[SG4] Y3LuGa2B2 (space group Cm) (remark: doubtful: the cell and its end members may not have kept one structure): mixing energy relative to Y3LuB4 and Y3LuGa4 in the Cm structure = 195.7 meV per atom